Calculated properties

SOGGA run on Ca2Rh3Al (R-3m), neutral Rh-on-Al antisite, 24-atom cell finished: electronic density of states near the Fermi level (within about 0.4 eV) = 0.748 states/eV per atom
hybrid DFT (HSE06) run on CrPt5 intermetallic, (010) surface slab, ~12 Å thick finished: work function φ = 5.37 eV
HSE06@PBE run on Li2HCl(11-20) surface (R-3m, no. 166), 8.3 Å thick finished: electron affinity (EA) = 1.42 eV
DFT-PBEsol run on Fe13CoIr2 intermetallic (P4/mmm, no. 123) finished: magnetic moment per atom = 2.19 μB/atom